Calculated properties

ordered Mg0.75Zn0.25O [P4/mmm], -1.5% [001] uniaxial strain; PET-OMAD-S (machine-learned potential); volume: 9.4 Å³/atom